DFT (LDA) predicts that MgVAsO6 (Cm) (remark: doubtful: it includes the strain energy of another functional's geometry) has an energy of mixing from MgV2O6 and MgAs2O6 in the C2/m structure of -19.98 meV/atom.